Q: What does r2SCAN+rVV10 give for KCaPu2Br8 in P2/m?
A: The N(EF) including spin-orbit coupling is 0.76 per eV per atom.

Task: estimate the r²SCAN result for TaPd2Au6 in C2/m.
Answer: absorption cross section per unit volume of a small sphere in water from 400 to 700 nm 10 μm²/μm³ and absorption cross section per unit volume of a small sphere in water from 700 to 1350 nm 4.6 μm²/μm³